Simulation summary

formula, space group, method, me* [m_0]
As1 O10 P1 Ta2, "P4̄m2, tetragonal", MN15-L, 0.85